Q: What does BEEF-vdW give for gold substituting for palladium (Au<sub>Pd</sub>) (13-fold site) in Ba-Ca-Pd compound BaCa<sub>4</sub>Pd<sub>5</sub> (P4/mmm) (1 in every 20 substituted)?
A: The density of states within about 0.4 eV of the Fermi energy is 0.338 states/eV per atom.

Q: What does HSEsol give for a neutral rhodium-on-zinc antisite (Rh<sub>Zn</sub>) in La-Rh-Zn compound LaRh<sub>2</sub>Zn<sub>3</sub> (P6/mmm) (36-atom supercell)?
A: The density of states within about 0.4 eV of the Fermi energy is 0.377 states/eV per atom.

Q: What does hybrid DFT (HSE06) give for Ti substituting for Si in fluorite-type CoSi2 (Fm-3m) (1 in 16)?
A: The density of states within about 0.4 eV of the Fermi energy is 0.299 states/eV per atom.

Q: What does r2SCAN+SOC give for barium substituting for rubidium (Ba<sub>Rb</sub>) in rubidium actinium osmium oxide Rb<sub>2</sub>AcOsO<sub>6</sub> (Fm-3m) (1 in every 8 substituted)?
A: The density of states within about 0.4 eV of the Fermi energy is 0.459 states/eV per atom.

Q: What does HISS give for a neutral vacancy on the silicon sublattice (v<sub>Si</sub>) (site 2 of 2) in vanadium nickel silicide V<sub>12</sub>NiSi<sub>3</sub> (Pmmm) (32-atom supercell)?
A: The density of states within about 0.4 eV of the Fermi energy is 0.663 states/eV per atom.

Q: What does r2SCAN+rVV10 give for the Ta-Nb-Fe compound Ta<sub>4</sub>NbFe (C2/m)?
A: The density of states within about 0.4 eV of the Fermi energy is 0.886 states/eV per atom, the spin polarisation near the Fermi level is -3.97 % and the largest atomic spin magnetic moment is 1.629 μB.

Q: What does hybrid DFT (HSE06) give for silicon substituting for aluminum (Si<sub>Al</sub>) (next to 6 Ni and 2 Ru) in Ru-Ni-Al compound RuNi<sub>2</sub>Al<sub>3</sub> (P-3m1) (1 in every 18 substituted)?
A: The density of states within about 0.4 eV of the Fermi energy is 0.372 states/eV per atom.

Task: estimate the r2SCAN+D3(BJ) result for niobium substituting for vanadium (Nb<sub>V</sub>) (next to 6 Se) in V<sub>2</sub>Hf<sub>3</sub>Se<sub>9</sub>Te (P3m1) (1 in every 6 substituted).
Answer: density of states within about 0.4 eV of the Fermi energy 0.294 states/eV per atom, spin polarisation near the Fermi level 72.34 %, net spin magnetization integrated over the cell 6.515 μB and largest atomic spin magnetic moment 1.720 μB